[r²SCAN] trigonal AlInSb2 in #156, +0.75% uniaxial strain along [11-20]: lattice constant a = 4.487 Å, lattice constant c = 7.393 Å, density = 4.940 g/cm³, mean distance to the nearest neighbour = 2.720 Å, shortest distance from Sb to its first shell of neighbours = 2.681 Å, longest distance from Sb to its first shell of neighbours = 2.840 Å
[GW (G₀W₀@PBE)] orthorhombic ZnHgPI in #25: calculated smallest direct gap = 2.045 eV